First-principles data

| Crystal | Space group | System | Functional | Remark | Result | observed |
|---|---|---|---|---|---|---|
| BaCaYAsO6 | F-43m | - | DFT-PBE | doubtful | hole mass (harmonic mean over directions) 1.354 m_e | - |
| gamma-CuBr | F-43m | - | DFT-r2SCAN | - | hole mass (harmonic mean over directions) 0.640 m_e | hole mass = 1.4 m_e |
| Li7NbO6 | R3 | +3% biaxial strain in the (10-10) plane, other dimensions held | DFT-PBE | doubtful | hole mass (harmonic mean over directions) 1.354 m_e | - |
| LiNiO<sub>6</sub>Cl | P312 | - | DFT-PBE | - | hole mass (harmonic mean over directions) 4.253 m_e | - |
| K2NaCl3 | I4/mmm | -3% biaxial strain in the (001) plane | DFT-r2SCAN | - | hole mass (harmonic mean over directions) 1.824 m_e | - |
| Cd2SSe | P3m1 | - | GLLB-SC | - | hole mass (harmonic mean over directions) 0.360 m_e | - |
| SnGeSiN<sub>4</sub> | Pm | +5.4% shear, axes [010] and [001] | DFT-PBE | doubtful: the k-points may have missed a band edge, or a crossing of bands | hole mass (harmonic mean over directions) 1.551 m_e | - |
| ordered Hf<sub>0.25</sub>Zr<sub>0.5</sub>Ti<sub>0.25</sub>O<sub>2</sub> | I-4 | under uniaxial strain of +3% in the [001] direction, other dimensions fixed | DFT-PBE | - | hole mass (harmonic mean over directions) 1.628 m_e | - |
| BaMgTe2O7 | Ama2 | +3% uniaxial strain along [100] | DFT-r2SCAN | doubtful | hole mass (harmonic mean over directions) 2.124 m_e | - |
| Ga4PAs3 | Pc | - | r2SCAN+rVV10 | - | hole mass (harmonic mean over directions) 0.151 m_e | - |
| ordered W<sub>0.75</sub>Mo<sub>0.25</sub>S<sub>1.5</sub>Se<sub>0.5</sub> | P3m1 | [11-20] axis strained uniaxially by +3% | PBE+D3(BJ) | - | hole mass (harmonic mean over directions) 0.667 m_e; energy relative to the unstrained cell 9.978 meV/atom; uniaxial stress, positive in tension 5.912 GPa | - |
| AlN | - | [0001] axis strained uniaxially by +1.6% | DFT (LDA) | - | hole mass (harmonic mean over directions) 0.791 m_e; energy relative to the unstrained cell 2.547 meV/atom; uniaxial stress, positive in tension 5.346 GPa | - |
| SnSiGeO<sub>6</sub> | P1 | -1.5% (001) biaxial strain | DFT-r2SCAN | doubtful | hole mass (harmonic mean over directions) 4.087 m_e | - |
| BiScSTe2 | - | sheet, +1% biaxial strain in its plane | DFT-PBEsol | - | hole mass (harmonic mean over directions) 0.362 m_e; energy relative to the unstrained cell 0.931 meV/atom; mean in-plane stress, positive in tension 0.813 N/m | - |
| HfS<sub>2</sub> | - | atomically thin sheet | DFT-r2SCAN | - | hole mass (harmonic mean over directions) 0.269 m_e | - |
| In<sub>2</sub>AlP<sub>2</sub>As | I-4m2 | - | DFT-PBE | - | hole mass (harmonic mean over directions) 0.170 m_e | - |